First-principles data

Calculations on a titanium–silicon defect pair (Ti_Hf–Si_Hf) in tetragonal HfSiO4 [No. 141] (charge +1, spin 1/2, about C1 symmetry, nucleus: Ti with 7 O at 1.88 to 2.17 Å, part of the defect, 5.41 Å from the atom with the most spin) with HSE06 yield a net spin on the atom (in its Voronoi cell) of -0.001 electrons.
Calculations on a sulfur–nitrogen defect pair (S_C–N_C) in 4H-SiC (4H polytype, charge 0, spin 1/2, on the hexagonal site of C and the quasi-cubic site of C, about Cs symmetry, nucleus: Si with 4 C at 1.88 to 1.90 Å, 2.75 Å from the atom with the most spin, mean of 2 alike) with PBEsol on HSE06 geometries (remark: probably depends on the cell's size) yield a net spin on the atom (in its Voronoi cell) of 0.050 electrons.
Calculations on a selenium–arsenic defect pair (Se_Si–As_Si) in c-Si (charge 0, spin 1/2, about C3v symmetry, nucleus: Se with 3 Si at 2.41 Å, part of the defect, 2.41 Å from the atom with the most spin) with PBEsol on HSE06 geometries (remark: probably depends on the cell's size) yield a net spin on the atom (in its Voronoi cell) of 0.027 electrons.
Calculations on Nb on Hf's site next to Sn on Hf's site in monoclinic HfO2 [P21/c] (charge -2, spin 1/2, about C1 symmetry, nucleus: Sn with 3 O at 2.15 to 2.25 Å, part of the defect, 3.22 Å from the atom with the most spin) with r²SCAN on HSE06 geometries yield a net spin on the atom (in its Voronoi cell) of -0.006 electrons.
With r²SCAN on HSE06 geometries, we obtain for a titanium–carbon defect pair (Ti_Si–C_Si) in beta-Si3N4 (charge -3, spin 1/2, about C1 symmetry, nucleus: Si with 4 N at 1.65 to 1.75 Å, 3.08 Å from the atom with the most spin) a net spin on the atom (in its Voronoi cell) of 0.005 electrons.
Calculations on tantalum at an interstitial site in sapphire (Al2O3) (charge +1, spin 1, about S6 symmetry, nucleus: Al with 6 O at 1.82 to 2.01 Å, 2.87 Å from the atom with the most spin, mean of 6 alike) with PBEsol on HSE06 geometries yield a net spin on the atom (in its Voronoi cell) of 0.013 electrons.
With HSE06, we obtain for Ge on Zr's site next to Y on Zr's site in monoclinic ZrO2 [P21/c] (charge 0, spin 1/2, about C1 symmetry, nucleus: Y with 7 O at 2.16 to 2.59 Å, part of the defect, 4.55 Å from the atom with the most spin) (remark: a lower, rearranged state exists) a net spin on the atom (in its Voronoi cell) of 0.005 electrons, a net s spin on the atom (in its PAW sphere) of 0.001 electrons, a net p spin on the atom (in its PAW sphere) of 0.005 electrons, a net d spin on the atom (in its PAW sphere) of 0.002 electrons and a net f spin on the atom (in its PAW sphere) of 0.001 electrons.
Calculations on technetium at the tin position in tetragonal rutile SnO2 (charge +1, spin 1, about C2h symmetry, nucleus: Sn with 6 O at 2.05 to 2.14 Å, 3.73 Å from the atom with the most spin, mean of 4 alike) with r²SCAN on HSE06 geometries yield a net spin on the atom (in its Voronoi cell) of 0.004 electrons.
Calculations on a vacancy–oxygen defect pair (V_In–O_P) in zinc-blende InP (charge -1, spin 1/2, about Cs symmetry, nucleus: In with 4 P at 2.54 to 2.58 Å, 2.55 Å from the atom with the most spin, mean of 2 alike) with r²SCAN on HSE06 geometries yield a net spin on the atom (in its Voronoi cell) of 0.003 electrons.
With PBEsol on HSE06 geometries, we obtain for a vacancy–nitrogen defect pair (V_O–N_O) in cubic Y2O3 [No. 206] (charge 0, spin 1/2, about C1 symmetry, nucleus: Y with 5 O at 2.18 to 2.27 Å, 4.21 Å from the atom with the most spin) a net spin on the atom (in its Voronoi cell) of 0.190 electrons.
Calculations on a silicon–carbon defect pair (Si_Hf–C_O) in ordered Hf0.5Zr0.5O2 [No. 7] (polar orthorhombic phase, Hf and Zr in alternate (001) planes, charge -1, spin 1/2, on the O site with 2 Hf and 2 Zr at a mean 2.19 Å, about C1 symmetry, nucleus: Hf with 6 O at 2.04 to 2.36 Å and 1 C at 2.35 Å, 2.35 Å from the atom with the most spin) with HSE06 (remark: this charge is never the stable one) yield a net spin on the atom (in its Voronoi cell) of 0.040 electrons, a net s spin on the atom (in its PAW sphere) of 0.002 electrons, a net p spin on the atom (in its PAW sphere) of 0.005 electrons and a net d spin on the atom (in its PAW sphere) of 0.024 electrons.